At the PBEsol ΔSCF on r2SCAN+rVV10 geometries level, a C atom (in C3H9HfO3; bonded to 3 H and O; C-O 1.40 Å; one of 2 alike) of reacted Hf(OMe)4 (split into C3H9HfO3 (on O and Si) and CH3O (on Si)) on dehydrated a-SiO2 surface carrying free OH groups (1.4 per nm²) alongside strained, exposed Si atoms (adsorbate coverage of 0.69 per nm²) (remark: not checked against measurements; one small patch, and a learned potential made the glass; the surface is metastable, as it has a lower form; other products may be lower) shows an Eb(C 1s) − Eb(1s of C bonded to 3 H and O in gaseous Hf(OMe)4) of -0.32 eV.